Calculated properties

PET-OMAD-S (machine-learned potential) run on PdAuCa₂ (P4/mmm, tetragonal) finished: volume = 22 Å^3/atom